Computed values

We ran GGA-PBE on Al$_{5}$PAs$_{3}$Sb (Imm2) and found that its formation energy is -0.4 eV per atom.
When Pd$_{2}$SiGe (P2$_{1}$) is calculated with PET-OMat-S (machine-learned potential), the formation energy is -0.4 eV per atom.